Simulation summary

When Nb₂Co₂In [P4/mbm, #127] is calculated with r2SCAN meta-GGA, the density of states within about 0.2 eV of the Fermi level is 0.701 states/eV per atom.

When Ti6CoPt [I4/mmm] (+2% biaxial strain in the (001) plane, other dimensions held) is calculated with r2SCAN+SOC (remark: doubtful: the average over energy may be far from the value at the Fermi level itself, and can even change the other way), the density of states within about 0.2 eV of the Fermi level is 1.234 states/eV per atom.

We ran HSE06 hybrid DFT on MgSc₂Ni [P4/mmm, #123] and found that its density of states within about 0.2 eV of the Fermi level is 0.501 states/eV per atom and its mean Fermi velocity is 6.603 10⁵ m/s.

We ran AM05 on AuAl₈ [I4/mmm, #139] (+1.5% biaxial strain in the (100) plane) and found that its density of states within about 0.2 eV of the Fermi level is 0.337 states/eV per atom, its energy relative to the unstrained cell is 4.100 meV/atom and its mean in-plane stress, positive in tension is 2.595 GPa.

When Fe3GaGe2 [P6/mmm] is calculated with rMS-RPBEl, the density of states within about 0.2 eV of the Fermi level is 0.420 states/eV per atom, the spin polarisation near the Fermi level is -46.30 % and the largest spin moment on one atom is 1.706 μB.

We ran SCAN+rVV10 on Ru₂Al₃ [I4/mmm, #139] and found that its density of states within about 0.2 eV of the Fermi level is 0.236 states/eV per atom.

When TlInSe [C2/m, #12] (+0.5% biaxial strain in the (001) plane) is calculated with DFT-LDA, the density of states within about 0.2 eV of the Fermi level is 0.234 states/eV per atom.

When Mo₃RuCN [Imm2, #44] (+1% uniaxial strain along [100]) is calculated with r2SCAN meta-GGA (remark: doubtful: the average over energy may be far from the value at the Fermi level itself, and can even change the other way), the density of states within about 0.2 eV of the Fermi level is 0.652 states/eV per atom.

We ran r2SCAN+rVV10 on Hf₃FeIr₂ [P4/mmm, #123] (remark: doubtful) and found that its density of states within about 0.2 eV of the Fermi level is 0.533 states/eV per atom.

When La2Sc4As2S [Cm] (-2.4% biaxial strain in the (001) plane) is calculated with HSE06 hybrid DFT, the density of states within about 0.2 eV of the Fermi level is 0.601 states/eV per atom, the energy relative to the unstrained cell is 10.09 meV/atom and the mean in-plane stress, positive in tension is -2.738 GPa.

When Mo₂CdC [R3m, #160] is calculated with GGA-PBEsol, the density of states within about 0.2 eV of the Fermi level is 0.729 states/eV per atom and the mean Fermi velocity is 3.415 10⁵ m/s.

When Ta5Co [P4/mmm] is calculated with r2SCAN-L, the density of states within about 0.2 eV of the Fermi level is 0.987 states/eV per atom.